Computed values

Within PBE0-D3(BJ) on r2SCAN+rVV10 geometries, the reaction Si-N + HBr → Si-Br + H-N of one molecule with one Si-N bond in amorphous Si4O5N2 (at one 1.73 Å bond picked as typical, with the attacked Si bonded to 2 O and 2 N, and the leaving N to 3 Si at angles of 107° and 129° to the bond) (remark: a learned potential made the glass; the highest of 2 saddles; the attacked bond doesn't fully break) is found to have a theoretical electronic gap of the cell at k = 0 in the transition state (TS) of 5.32 eV.
Within rev-vdW-DF2, the H-transfer step from adsorbed PH3 to the Rh(100) surface, PH3* → PH2* + H* (remark: this method missed its lab check; the saddle is mainly another motion than the bond's breaking) is found to have a forward barrier E_a,fwd, referenced to the adsorbed reactant of 0.03 eV and a TS energy vs. gas-phase reactant of -1.73 eV.
Within HSE06 on r2SCAN geometries, a Ga atom (bonded to 4 O; 3.24 Å from the defect) at an O vacancy with two H 4.0 and 5.8 Å away (charge +2; as one H on metal and a hydroxyl; the missing O was bonded to 3 Ga; the metals nearest to the vacant site are Ga at 2.1 Å, Ga at 2.2 Å, Ga at 2.6 Å, Ga at 2.8 Å and Ga at 3.0 Å) in amorphous In-Ga oxide (In:Ga = 1:5) (remark: such values missed their lab check; a learned potential made the glass; includes a lasting rearrangement of the glass) is found to have a ⁷¹Ga NMR quadrupolar coupling parameter C_Q of -14.1 MHz.
An O atom (bonded to 1 In and 2 Ga; 3.67 Å from the defect) at an O vacancy (charge 0; the missing O was bonded to 1 In and 2 Ga; nearest metals Ga at 1.6 Å, Ga at 1.8 Å, In at 2.5 Å, Ga at 3.0 Å and Zn at 3.2 Å) in a-In–Ga–Zn–O with cation ratio In:Ga:Zn = 1:3:2 was studied in r²SCAN (remark: such values missed their lab check; a learned potential made the glass), where its ¹⁷O C_Q equals 4.84 MHz and its η (EFG) equals 0.26.
Within LDA on r2SCAN+rVV10 geometries, a free-standing (-111) slab of monoclinic (P21/c) Hf0.5Zr0.5O2 with 6 cation layers (Hf and Zr in alternate planes, with 2 H2O taken up on each face, doped with 1 Ge for Hf per 44 Å² cell, dopants in the second cation layer at the face with the higher vacuum level before doping) (remark: not checked against measurements; sensitive to the arrangement of H) is found to have a change in vacuum level difference upon doping (initially higher-E_vac face minus initially lower-E_vac face) of 0.01 eV.
An O atom (bonded to 1 In and 3 Zn; 2.82 Å from the defect) at an O vacancy (charge +2; the missing O was bonded to 2 In and 2 Zn; nearest metals Zn at 2.2 Å, Zn at 2.7 Å, In at 2.8 Å, In at 3.0 Å and Zn at 3.1 Å) in amorphous indium-zinc oxide (1:2 In:Zn) was studied in LAK on r2SCAN geometries (remark: such values missed their lab check; a learned potential made the glass; the sign means little, as η is near 1), where its ¹⁷O C_Q equals -2.22 MHz.
Within optB88-vdW//rev-vdW-DF2, AlCl adsorbate on Al/Cu-terminated θ-phase CuAl2(101) (remark: the same calculation in rev-vdW-DF2 missed its lab check) is found to have an E_ads (negative if bound) of -1.80 eV and a formation energy with Al(s), HCl(g) and H2(g) as reference states of -1.60 eV.
Nb/Ti(0001) (single adatom, B step, triangular microfacet) was studied in r2SCAN+rVV10 (remark: this method missed its lab check on metal adatoms; the adatom is metastable, as it's lower once it enters or rearranges the surface), where its adsorption energy at the step foot, relative to the free atom (negative = bound) equals -6.162 eV.